DFT results

According to HISS, MoPt2-type VNi2 has a density of states within about 0.2 eV of the Fermi energy of 0.547 states/eV per atom and an average v_F of 5.492 10⁵ m/s. According to HSE, ordered SnS1.5Te0.5 [P3m1, trigonal] has a density of states within about 0.2 eV of the Fermi energy of 0.139 states/eV per atom. According to LAK, Au3InBi [P3m1] (+1% biaxial strain in the (0001) plane) has a density of states within about 0.2 eV of the Fermi energy of 0.316 states/eV per atom. According to vdW-DF-C09, Mg5AgIn [P4/mmm, tetragonal] has a density of states within about 0.2 eV of the Fermi energy of 0.323 states/eV per atom.